First-principles data

DFT-LDA predicts that wurtzite-structure BeO with 25% of its cation sites occupied by Mg (stress-free, one quasi-random Be36Mg12O48 cell) (remark: not checked against measurements) has a clamped static relative permittivity perpendicular to the c axis of 7.34, a clamped static relative permittivity along the c axis of 8.86, an ordinary component of the high-frequency dielectric tensor, E ⊥ c of 3.09 and a high-frequency dielectric constant parallel to the c axis of 3.14.
GGA-PBEsol predicts that wurtzite GaN with Zn on 8.33% of the cation sites and Hf on 8.33% of the cation sites ((0001) film at 0% biaxial strain, one quasi-random Ga40Zn4Hf4N48 cell) (remark: not checked against measurements) has a clamped static relative permittivity perpendicular to the c axis of 10.75 and a clamped static relative permittivity along the c axis of 13.17.